Calculated properties

r²SCAN with the coupling to phonons run on Zr5O2N (C2/c, #15) finished: electronic specific heat coefficient γ calculated with r2SCAN = 11.78 mJ/(mol K²)
r²SCAN with the coupling to phonons run on Ca3YTe4 (P4/mmm, #123) finished: electronic specific heat coefficient γ calculated with r2SCAN = 5.95 mJ/(mol K²)
r²SCAN with the coupling to phonons run on NdBi2 (Cmce, #64) finished: electronic specific heat coefficient γ calculated with r2SCAN = 3.05 mJ/(mol K²)
r²SCAN with the coupling to phonons run on Ti3P2Se (P63/mmc) finished: electronic specific heat coefficient γ calculated with r2SCAN = 9.74 mJ/(mol K²)
r²SCAN with the coupling to phonons run on Ti4SiC3 MAX phase finished: electronic specific heat coefficient γ calculated with r2SCAN = 11.31 mJ/(mol K²)
r²SCAN with the coupling to phonons run on ScTc2 (Fd-3m, #227) finished: electronic specific heat coefficient γ calculated with r2SCAN = 14.17 mJ/(mol K²)